Simulation summary

Compound	System	Functional	Remark	Result
a-InGaZnO4 with interstitial H	-1 charge state, Ga–OH–In hydroxyl, d(Ga–O) = 1.93 Å, d(In–O) = 2.62 Å, d(H···O) = 1.69 Å to the next O	r2SCAN meta-GGA	a learned potential made the glass; this method's wavenumbers just missed their lab check	harmonic vibrational frequency of the O-H stretch 3181 cm-1; O–H distance 0.992 Å; Bader net charge on hydrogen 0.59 e
amorphous SiO2 with 4.1 OH per nm²	reaction O-H* + Ta(NMe2)5 → O-Ta(NMe2)4* + HNMe2 (Ta(NMe2)5 = pentakis(dimethylamido)tantalum) at a full inhibitor layer of (dimethylamino)trimethylsilane (bound by SiMe3(NMe2) + H* → SiC3H9* + C2H7N; 2.8 per nm²), less one molecule per cell,, 1.45 nm² cell	HSE06-D3(BJ)//r2SCAN+rVV10	not checked against measurements; one patch of a glass that a learned potential made; the slab has a lower form	transition-state energy relative to the separated reactants -0.10 eV; ETS − EIS, with the adsorbed state as initial state (IS) 0.70 eV; ΔETS, inhibited minus uninhibited surface, each at its best site 1.15 eV; reaction energy from the separated reactants to the adsorbed products -0.72 eV; overall energy change of reaction from isolated reactants to isolated products -0.49 eV